{"compound": "a-InGaZnO4 at a low density of 4.75 g/cm³", "system": "Zn atom (bonded to 4 O at 1.94 to 2.01 Å), sample 7, generated by quenching, no defect introduced", "method": "LAK on r²SCAN geometries", "remark": "such values missed their lab check; a learned potential made the glass; the sign means little, as η is near 1", "⁶⁷Zn quadrupolar coupling constant C_Q [MHz]": 14.2}
{"compound": "amorphous mixed oxide of indium, gallium and zinc in the atomic proportions 1:3:6", "system": "Zn atom (bonded to 4 O; 2.97 Å from the defect) at interstitial H (charge -1; as H on metal; nearest metals Zn at 1.6 Å, Zn at 1.7 Å, Zn at 2.7 Å, Zn at 3.0 Å and Zn at 3.0 Å)", "method": "r2SCAN", "remark": "such values missed their lab check; a learned potential made the glass; usually not the lowest form at this charge", "⁶⁷Zn quadrupolar coupling constant C_Q [MHz]": 33.1, "EFG asymmetry parameter η": 0.35}
{"compound": "non-crystalline In-Zn oxide of metal composition In:Zn = 1:1", "system": "Zn atom (bonded to 4 O at 1.94 to 2.04 Å), sample 4, generated by quenching, no defect introduced", "method": "LAK on r²SCAN geometries", "remark": "such values missed their lab check; a learned potential made the glass", "⁶⁷Zn quadrupolar coupling constant C_Q [MHz]": 16.1}
{"compound": "amorphous mixed oxide of indium, gallium and zinc in the atomic proportions 3:1:1", "system": "Zn atom (bonded to 5 O at 1.91 to 2.25 Å), sample 4, generated by quenching, no defect introduced", "method": "r²SCAN with semicore states", "remark": "such values missed their lab check; a learned potential made the glass; the sign means little, as η is near 1", "⁶⁷Zn quadrupolar coupling constant C_Q [MHz]": 17.6}
{"compound": "amorphous mixed oxide of indium, gallium and zinc in the atomic proportions 1:1:4", "system": "Zn atom (bonded to 4 O and 1 H; to 5 O without the defect; 1.95 Å from the defect) at an O vacancy holding one H (charge +1; as H on metal; the missing O was bonded to 1 In, 1 Ga and 1 Zn; nearest metals In at 1.8 Å, Zn at 2.5 Å, Ga at 2.6 Å, In at 3.2 Å and Zn at 3.4 Å)", "method": "HSE06 on r²SCAN geometries", "remark": "such values missed their lab check; a learned potential made the glass", "⁶⁷Zn quadrupolar coupling constant C_Q [MHz]": -15.4}
{"compound": "non-crystalline Ga-Zn oxide of metal composition Ga:Zn = 1:1", "system": "Zn atom (with a share of the trapped electrons; neighbours O at 1.95, 2.06 and 2.08 Å; nearest metal Zn at 2.41 Å; 2.5 Å from the defect) at interstitial H (charge -1; as a hydroxyl; nearest metals Ga at 2.5 Å, Ga at 2.5 Å, Zn at 2.5 Å, Zn at 2.6 Å and Zn at 2.8 Å)", "method": "HSE06 on r²SCAN geometries", "remark": "such values missed their lab check; a learned potential made the glass; metals trap two of the electrons, and in HSE06 such forms are almost never as stable as charge +1", "⁶⁷Zn quadrupolar coupling constant C_Q [MHz]": -13.5, "EFG asymmetry parameter η": 0.71}
{"compound": "amorphous mixed oxide of indium, gallium and zinc in the atomic proportions 2:1:2", "system": "Zn atom (bonded to 5 O; to 4 O without the defect; 2.70 Å from the defect) at interstitial H (charge -1; as a hydroxyl; nearest metals Ga at 2.3 Å, In at 2.4 Å, In at 2.6 Å, Zn at 2.7 Å and In at 2.9 Å)", "method": "r2SCAN", "remark": "such values missed their lab check; a learned potential made the glass; metals trap two of the electrons, and in HSE06 such forms are almost never as stable as charge +1; the sign means little, as η is near 1", "⁶⁷Zn quadrupolar coupling constant C_Q [MHz]": 16.5, "EFG asymmetry parameter η": 0.97}
{"compound": "amorphous mixed oxide of indium, gallium and zinc in the atomic proportions 1:1:2", "system": "Zn atom (bonded to 3 O; to 4 O without the defect; 1.69 Å from the defect) at an O vacancy (charge 0; the missing O was bonded to 2 In and 2 Zn; nearest metals Zn at 1.7 Å, In at 2.0 Å, In at 2.1 Å, Zn at 2.4 Å and In at 3.2 Å)", "method": "LAK on r²SCAN geometries", "remark": "such values missed their lab check; a learned potential made the glass", "⁶⁷Zn quadrupolar coupling constant C_Q [MHz]": 25.7}
{"compound": "amorphous In-Ga-Zn oxide (In:Ga:Zn = 5:1:6)", "system": "Zn atom (bonded to 5 O; 3.98 Å from the defect) at an O vacancy (charge +2; the missing O was bonded to 2 In and 2 Zn; nearest metals Zn at 2.3 Å, In at 2.4 Å, Zn at 2.5 Å, In at 2.6 Å and Zn at 3.0 Å)", "method": "LAK on r²SCAN geometries", "remark": "such values missed their lab check; a learned potential made the glass", "⁶⁷Zn quadrupolar coupling constant C_Q [MHz]": -17.7}
{"compound": "non-crystalline In-Zn oxide of metal composition In:Zn = 1:3", "system": "Zn atom (bonded to 5 O at 1.97 to 2.17 Å), sample 1, generated by quenching, no defect introduced", "method": "HSE06 on r²SCAN geometries", "remark": "such values missed their lab check; a learned potential made the glass", "⁶⁷Zn quadrupolar coupling constant C_Q [MHz]": 14.0}
{"compound": "amorphous mixed oxide of indium, gallium and zinc in the atomic proportions 1:2:1", "system": "Zn atom (bonded to 4 O; 2.46 Å from the defect) at interstitial H (charge +1; as a hydroxyl; nearest metals Zn at 2.5 Å, Zn at 2.5 Å, Zn at 2.5 Å, Ga at 3.2 Å and Ga at 3.2 Å)", "method": "r2SCAN", "remark": "such values missed their lab check; a learned potential made the glass", "⁶⁷Zn quadrupolar coupling constant C_Q [MHz]": -24.4, "EFG asymmetry parameter η": 0.81}
{"compound": "amorphous mixed oxide of indium, gallium and zinc in the atomic proportions 1:3:2", "system": "Zn atom (bonded to 4 O at 1.92 to 2.18 Å), sample 4, generated by quenching, no defect introduced", "method": "r2SCAN", "remark": "such values missed their lab check; a learned potential made the glass", "⁶⁷Zn quadrupolar coupling constant C_Q [MHz]": 34.5, "EFG asymmetry parameter η": 0.76}
{"compound": "amorphous mixed oxide of indium, gallium and zinc in the atomic proportions 2:1:1", "system": "Zn atom (neighbours O at 1.94, 2.00 and 2.09 Å; H at 1.54 Å; nearest metal Ga at 3.03 Å; 1.54 Å from the defect) at interstitial H (charge -1; as H on metal; nearest metals Zn at 1.5 Å, Ga at 2.1 Å, In at 2.6 Å, In at 3.2 Å and Ga at 3.5 Å)", "method": "HSE06 on r²SCAN geometries", "remark": "such values missed their lab check; a learned potential made the glass; usually not the lowest form at this charge", "⁶⁷Zn quadrupolar coupling constant C_Q [MHz]": 31.9, "EFG asymmetry parameter η": 0.82}
{"compound": "amorphous In-Ga-Zn oxide (In:Ga:Zn = 5:1:3)", "system": "Zn atom (bonded to 4 O; 3.64 Å from the defect) at an O vacancy holding two H (charge 0; as two H on metals; the missing O was bonded to 3 In and 1 Ga; nearest metals Ga at 1.9 Å, In at 2.3 Å, In at 2.3 Å, In at 2.4 Å and In at 3.5 Å)", "method": "HSE06 on r²SCAN geometries", "remark": "such values missed their lab check; a learned potential made the glass", "⁶⁷Zn quadrupolar coupling constant C_Q [MHz]": 27.0}
{"compound": "non-crystalline In-Zn oxide of metal composition In:Zn = 1:5", "system": "Zn atom (bonded to 4 O at 1.92 to 2.04 Å), sample 1, generated by quenching, no defect introduced", "method": "r²SCAN with semicore states", "remark": "such values missed their lab check; a learned potential made the glass", "⁶⁷Zn quadrupolar coupling constant C_Q [MHz]": -20.8}
{"compound": "amorphous mixed oxide of indium, gallium and zinc in the atomic proportions 3:1:2", "system": "Zn atom (bonded to 5 O; 3.52 Å from the defect) at interstitial H (charge -1; as H on metal; nearest metals Ga at 1.6 Å, Zn at 2.1 Å, In at 3.1 Å, Zn at 3.2 Å and In at 3.3 Å)", "method": "HSE06 on r²SCAN geometries", "remark": "such values missed their lab check; a learned potential made the glass; usually not the lowest form at this charge; includes a lasting rearrangement of the glass", "⁶⁷Zn quadrupolar coupling constant C_Q [MHz]": -24.1}